Computed values

## V3Ni2 [Fmmm]
PET-OMat-S (machine-learned potential) results
volume per atom: 12 Å³ per atom

## BaLa2Co [P-3m1]
HISS results
volume per atom: 38 Å³ per atom

## In2GaTe2Se [Imm2]
PET-OMAD-S (machine-learned potential) results
volume per atom: 26 Å³ per atom

## Cd2GeSe4 [I-42m]
PET-MAD-S 1.6 (machine-learned potential) results
volume per atom: 29 Å³ per atom

## Ta4GaTeSe3S4 [R3m]
PET-MAD-S 1.6 (machine-learned potential) results
volume per atom: 22 Å³ per atom

## MgCdS2 [Cm]
SOGGA results
volume per atom: 23 Å³ per atom

## SrPdIn3Ga [Cm]
r2SCAN meta-GGA results
volume per atom: 23 Å³ per atom

## LuIrAl [P-62m]
r2SCAN meta-GGA results
volume per atom: 18 Å³ per atom

## Nb3V3IrAu [R3]
r2SCAN+SOC results
volume per atom: 16 Å³ per atom

## Cd2HgSSe2 [P3m1]
Stillinger-Weber (force field) results
volume per atom: 27 Å³ per atom

## Ba4AlIn3Sn4H4 [P3m1]
HSE06 hybrid DFT results
volume per atom: 26 Å³ per atom

## ZrAu2Al [Fm-3m]
r2SCAN+SOC results
volume per atom: 18 Å³ per atom

## Nb2WMo8 [C2/m]
PET-MAD-S 1.6 (machine-learned potential) results
volume per atom: 16 Å³ per atom

## SrAgAuSiTe3Se [P1]
HSE06 hybrid DFT results
volume per atom: 31 Å³ per atom

## Ti2NbP [Cmcm]
rev-vdW-DF2 results
volume per atom: 16 Å³ per atom

## CaHfNi2 [P4/mmm]
PET-OMat-S (machine-learned potential) results
volume per atom: 18 Å³ per atom